Simulation summary

At the r2SCAN+rVV10 level, neutral Al_P in lacroixite (AlNaPO4F) (simulation box of 48 atoms) shows a total magnetic moment per cell of 2 Bohr magnetons and a largest local magnetic moment (spin contribution) of 0.422 Bohr magnetons.

At the DFT-HSE06 level, the (10-10) La3CSb surface (space group No. 194) (18.1 Å slab) shows a computed E_g of 0.0 eV.

According to mBEEF, Cu_Hf in cubic Hf3N4 (space group No. 220) (substituted fraction x = 1/12) (remark: doubtful: it includes the strain energy of another functional's geometry) has a substitution energy E_sub of 7.7 eV.

At the SevenNet-l3i5 (machine-learned potential) level, the (100) Zn3Be2SSe4 surface (space group No. 119) (3.8 Å slab) shows a surface formation energy of 0.3 J/m2.

At the DFT-PBEsol level, neutral Ta_Nb in Co8Nb2TaTi (space group No. 115) (24-atom supercell, elemental reference states) shows an E_f of -0.2 eV.

According to MS1, CsCdAs (space group P4/nmm) (remark: doubtful: it includes the strain energy of another functional's geometry) has an E_f of -0.4 eV/atom.

According to DFT-HSE06, the (100) RhMnBaP2 surface (space group No. 119) (5.9 Å slab) has a magnetization M of 0.7 Bohr magnetons per atom.

At the DFT-r2SCAN level, the (11-20) surface of BaRu2O6 (space group P-31m) (7.9 Å film) shows a work function φ of 5.0 eV.